Calculated properties

Calculations on Sr on the Hf site paired with C on the O site in m-hafnium dioxide (charge -1, spin 1/2, on the O site with 3 Hf at a mean 2.08 Å, about C1 symmetry, nucleus: Hf with 7 O at 2.05 to 2.21 Å, 3.04 Å from the atom with the most spin) with PBEsol on HSE06 geometries (remark: the isotropic part lacks core polarization) yield an isotropic component of the ¹⁷⁷Hf hyperfine tensor of 12.0 MHz and a dipolar ¹⁷⁷Hf hyperfine coupling constant T (A∥ = a_iso + 2T) of 0.97 MHz.